Simulation summary

Formula  Symmetry  System  expt.  Method  Remark  Result
rhombohedral CdSb₂S₄  R3̄m  -  -  HLE16  -  hole eff. mass (directional harmonic avg.) 1.544 mₑ
rhombohedral B₅PAs₃Sb  R3m  biaxially strained by -0.5% in the (0001) plane  -  TASK  -  hole eff. mass (directional harmonic avg.) 0.247 mₑ
orthorhombic Ca₂HfS₄  Pbam  -  -  GLLB-SC  -  hole eff. mass (directional harmonic avg.) 0.797 mₑ
rhombohedral Zn₈SeTe₇  R3m  -  -  DFT-PBEsol  -  hole eff. mass (directional harmonic avg.) 0.197 mₑ
trigonal Cd₂Al₂S₂Se₃  P3̄m1  using the Mg₂Al₂S₂Se₃ cell parameters  -  AK13  -  hole eff. mass (directional harmonic avg.) 0.590 mₑ
C8H8N2Se2  C2/c  at 3 GPa  -  TASK  doubtful  hole eff. mass (directional harmonic avg.) 2.498 mₑ
triclinic C₁₆H₂Br₂F₁₀N₄  P1̄  pressurized to 2 GPa  -  r²SCAN+D4  -  hole eff. mass (directional harmonic avg.) 2.100 mₑ
rhombohedral TlTaF₆  R3̄m  -  -  DFT-PBEsol  -  hole eff. mass (directional harmonic avg.) 1.394 mₑ; median ħω of optical transitions 8.061 eV
4H-zinc(II) sulfide  -  +1.8% shear, axes [0001] and [11̄00]  unstrained ZnS (phase not stated): hole mass 0.59 m_e  GLLB-SC  -  hole eff. mass (directional harmonic avg.) 0.445 mₑ
ThTeF2  Pmmn  -  -  DFT-r2SCAN  doubtful  hole eff. mass (directional harmonic avg.) 0.464 mₑ
C2Cl4N3P  Cmcm  -  -  r²SCAN+D3(BJ)  -  hole eff. mass (directional harmonic avg.) 1.807 mₑ
HgMg2S3  P3m1  -  -  DFT (LDA)  -  hole eff. mass (directional harmonic avg.) 0.365 mₑ
Ba4BiI5  Immm  +3.38% shear strain between [010] and [001]  -  DFT-r2SCAN  -  hole eff. mass (directional harmonic avg.) 0.670 mₑ; strain energy per atom 0.610 meV/atom; shear stress 0.116 GPa
monoclinic Mg₂Pd₂TeSeO₁₂  C2  -  -  DFT-PBEsol  -  hole eff. mass (directional harmonic avg.) 2.522 mₑ; G_VRH 66.56 GPa; Hill Young's modulus E_H 169.9 GPa; Poisson's ratio from the Hill-averaged bulk and shear moduli 0.276; speed of sound (longitudinal, polycrystalline) 6.210 km s⁻¹
trigonal SrZn₇O₈  P3m1  using the CaZn₇O₈ cell parameters  -  MS0  -  hole eff. mass (directional harmonic avg.) 0.733 mₑ
monoclinic C₂P₄O₄Se₃  C2/c  -  -  DFT (LDA)  doubtful  hole eff. mass (directional harmonic avg.) 0.969 mₑ